Calculated properties

At the PBEsol level, YIrP in P-6m2, No. 187 shows a C13 of 101.0 GPa, a C33 of 139.8 GPa, a C44 of 56.49 GPa, a νH of 0.342, a polycrystalline P-wave velocity of 4.787 km s⁻¹ and a transverse sound velocity vt of the polycrystalline aggregate of 2.344 km s⁻¹.